First-principles data

| compound | symmetry | method | formation energy [eV per atom] |
|---|---|---|---|
| cubic intermetallic V6FeSn | Pm-3, no. 200 | r2SCAN meta-GGA | -0.03 |
| monoclinic ordered Be2GaGe1.5Si0.5N5 | P21, no. 4 | r²SCANh | -0.86 |
| orthorhombic ZnMnCrTe3 (zinc manganese chromium telluride) | Imm2, no. 44 | r²SCAN+rVV10 | -0.38 |
| orthorhombic NiPd2O5 (nickel palladium oxide) | Cmcm, no. 63 | r²SCAN+U | -0.60 |
| orthorhombic VWSi2 (vanadium tungsten silicide) | Ibam, no. 72 | r2SCAN meta-GGA | -0.15 |
| orthorhombic intermetallic CsPbBi | Pnma, no. 62 | r2SCAN meta-GGA | -0.38 |
| triclinic ordered BiSb1.5P1.5 | P-1, no. 2 | r²SCAN+rVV10 | 0.02 |
| hexagonal AgF3 (silver fluoride) | P6122, no. 178 | r2SCAN meta-GGA | -1.17 |